Simulation summary

crystal	space group	case	theory	remark	result
β-Si3N4(0001) surface with 6.0 NH2 and 6.0 NH groups per nm²	-	surface N atom (bonded to H and Si, and to Sb of the adsorbate; accepting an H bond from N, donating an H bond to N; level with the adsorbate-free surface's top heavy atom) beside the adsorbed product of the step N-H* + Sb(NMe2)3 → N-Sb(NMe2)2* + HNMe2, adsorption density 0.67 nm⁻²	r2SCAN ΔSCF on r2SCAN+rVV10 geometries	its lab check passed, but had no case like this; the product may have lower forms; less sure, as electrons probably drifted into a level that the hole pulls down	N 1s BE (vs. E_vac of the adsorbate-free surface, one-point calibration to experiment) 401.03 eV; ΔBE(N 1s) vs. the substrate peak 0.61 eV; final-state (screening) contribution to the N 1s binding energy shift from the substrate line -0.04 eV
bare Pt(111)	-	C atom (in CH3; bonded to 3 H, and to Pt of the surface) of the adsorbed product of the step SiMe3* → SiMe2* + Me* (earlier: SiMe3(NMe2) dissociates at its bond to NMe2), coverage 0.94 per nm²	PBEsol ΔSCF on r2SCAN+rVV10 geometries	not checked against measurements; the program warned about the relaxation's electronic state; the product may have lower forms	core-level C 1s binding-energy shift (relative to C bonded to 3 H and Si in gaseous SiMe3(NMe2), after adding the adsorbate-free surface's work function) -0.71 eV
a single Re adatom on monolayer 1T-HfS2	-	-	r2SCAN+rVV10	-	closest S separation at the diffusion saddle point (lowest-barrier hop) 2.31 Å; h_TS of the easiest hop (zero at the clean surface's outermost atom) 0.11 Å; Bader charge at the transition state for the most favourable hop 0.26 e; absolute Hirshfeld spin moment of the adatom at the saddle point of the easiest hop 0.69 μ_B
bare Ta(110) surface	-	surface Ta atom (bonded to H and 10 Ta; level with the adsorbate-free surface's top heavy atom) beside the adsorbed product of the step Hf(NMe2)4 → Hf(NMe2)3* + NMe2*, adsorption density 0.81 nm⁻²	r2SCAN ΔSCF on r2SCAN+rVV10 geometries	its lab check passed, but had no case like this; the product may have lower forms	E_B(Ta 4f7/2) (E_F = 0, calibrated to one experimental line) 21.91 eV; ΔBE(Ta 4f7/2) vs. the substrate peak 0.35 eV; initial-state term of ΔE_B(Ta 4f7/2) relative to the substrate line 0.50 eV; final-state (screening) contribution to the Ta 4f7/2 binding energy shift from the substrate line -0.15 eV
CH3CH2I* dissociation to CH2CH2I* + H* on CO/Ir(111) with 7.8 CO species/nm²	-	1.03 nm² surface supercell	harmonic transition-state theory on rev-vdW-DF2	this method missed its lab check on clean surfaces' barriers; the barrier may be too high, as the path starts above the reactants' lowest state; the layer rearranges into a higher form than its reference, and a lower one may exist	common logarithm of the reaction probability per surface collision from the gas phase at 300 °C, layer blocking not included -11.7
freestanding Hf0.5Zr0.5O2 membrane with (010) faces and 2 cation layers, derived from the polar oIII polymorph (Pca2_1)	-	polar axis along c, alternating Hf and Zr planes, clean surfaces	r2SCAN on r2SCAN+rVV10 geometries	not checked against measurements; it may have no barrier to the lower form; only metastable	γ_surf (mean of both faces) 1.81 J/m^2
GaP (gallium phosphide)	-	niobium dopant on a gallium site (Nb_Ga), charge +1, spin 1/2, about D2d symmetry, nucleus: P with 4 Ga at 2.35 to 2.36 Å, 4.55 Å from the atom with the most spin, mean of 4 alike	PBEsol on HSE06 geometries	the isotropic part lacks core polarization; in a test radical the isotropic part was over 25% off the all-electron value	A_iso(³¹P) -1.67 MHz; ³¹P anisotropic hyperfine coupling constant b (A∥ = a + 2b) 1.32 MHz
shorted metal-ferroelectric-metal structure of Pca2_1 ZrO2(111) with Ru(0001) as top and bottom electrodes	-	6 cation planes thick, hcp Ru strained to fit the film, abrupt single-domain model, polarization counted from cubic fluorite, with 1 O removed for each outermost cation at its top interface, polarized toward the top interface, at the interface that the polarization points toward	r2SCAN+rVV10	not checked against measurements	interface distance d from the film's terminal cations to the electrode's first atomic layer 2.31 Å; electrode rumpling (first atomic layer) 0.21 Å; electrode Bader charge (half nearest the interface) -6.56 e/nm²
interstitial O atom in the vicinity of the a-ZrO2/a-SiO2 interface	-	depth 0.4 Å in amorphous ZrO2 measured from interface 1, bonds to 1 O and 1 Zr in the +2 charge state and to 1 Si and 1 Zr in the -2 state	HSE	one site in one model	net spin moment, q = -2 0.00 μ_B; d(O–Si), shortest bond of the O atom, q = -2 1.582 Å; IAO charge of the O atom, charge state -2 -0.87 e
free monolayer of h-BN	-	one impact of a neutral 5 eV Cl atom, incident along the normal, aimed at a point 0.1 Å from the highest B atom, on a line that passes 0.10 Å from B at the top and 1.38 Å from N at the top, slab at 0 K, at the moment of the greatest force on the projectile	RPBE on r2SCAN geometries	not checked against measurements; one trajectory, not a mean	E_pot − E_pot(slab at rest, projectile at ∞) 3.31 eV
wurtzite cadmium sulfide	#186	platinum dopant on a cadmium site (Pt_Cd)	HSE	-	PL FWHM (300 K, electron capture, initial charge +1) 0.34 eV
non-crystalline In-Zn oxide of metal composition In:Zn = 1:1	-	nearest metal to an H on metal at interstitial H (charge -1)	LAK ΔSCF on r2SCAN geometries	not checked against measurements; a learned potential made the glass; without the cell's charged background, about 0.2 eV higher per unit of positive charge; some sites may ionize in a larger cell; some sites include a lasting rearrangement of the glass; most sites probably have a lower form	average Zn 2p chemical shift at 18 zinc sites from the mean zinc binding energy in the defect-free film -0.01 eV; Zn 2p BE shift vs. the defect-free film's Zn mean (lowest of 18 Zn sites) -0.49 eV; highest zinc 2p binding-energy shift among the 18 sites occupied by zinc, with that element's mean in the defect-free film taken as zero 0.40 eV; Zn 2p core-level binding energy shift relative to the Zn average in the defect-free film, averaged over the 14 sites bonded to 3 O and 1 H 0.03 eV; Zn 2p core-level binding energy shift relative to the Zn average in the defect-free film, averaged over the 4 sites bonded to 4 O and 1 H -0.16 eV
the gas-phase dissociative electron attachment e⁻ + CrCp(CO)2(NO) → CrCp(CO)2⁻ + NO	-	-	r2SCAN-D4//ωB97X-D3(BJ)	not checked against measurements; the double hybrid and the other functionals disagree; a ground state's spin is unsure	thermodynamic threshold energy at 0 K 1.97 eV
amorphous InGaZnO4 cooled from the melt at 3 K/ps	-	Ga atom (neighbours O at 1.77, 1.78 and 1.78 Å; nearest metal Ga at 3.05 Å; 2.4 Å from the defect) at an O vacancy (charge +2; the missing O was bonded to 1 In, 1 Ga and 1 Zn; nearest metals In at 2.1 Å, Ga at 2.4 Å, Zn at 2.7 Å, Ga at 3.6 Å and Ga at 3.7 Å)	r²SCAN	not checked against measurements; a learned potential made the glass; includes a lasting rearrangement of the glass; without the cell's charged background, about 0.2 eV higher per unit of positive charge; with the core hole its sign may differ	initial-state chemical shift of the Ga 1s binding energy from its mean in the defect-free film 1.63 eV; change in the atom's initial-state Ga 1s binding energy on introducing the defect 1.54 eV
the reaction SiH3CH3* → SiH2CH3* + H* on Si-terminated MnP-type RhSi(011) (axes b < a < c) precovered with 20.2 Rh per nm²	-	1.58 nm² cell	harmonic transition-state theory on rev-vdW-DF2	this method missed its lab check on clean surfaces' barriers; the saddle has no imaginary mode on a rigid slab; the saddle is mainly another motion than the bond's breaking; further bonds break past the saddle	log10 k_b (s⁻¹ per site, unit coverages) at 300 °C -5.6; log₁₀ of the surface reaction probability per collision from the gas phase at 300 °C 0.0
amorphous Ga-Zn oxide (Ga:Zn = 5:1)	-	Ga atom (bonded to 4 O; to 5 O without the defect; 3.18 Å from the defect) at an O vacancy holding two H (charge +2; as one H on metal and a hydroxyl; the missing O was bonded to 3 Ga; nearest metals Ga at 1.6 Å, Ga at 2.6 Å, Ga at 3.0 Å, Ga at 3.3 Å and Ga at 3.3 Å)	r²SCAN	not checked against measurements; a learned potential made the glass; without the cell's charged background, about 0.2 eV higher per unit of positive charge; with the core hole its sign may differ	initial-state chemical shift of the Ga 1s binding energy from its mean in the defect-free film 0.25 eV; change in the atom's initial-state Ga 1s binding energy on introducing the defect 0.03 eV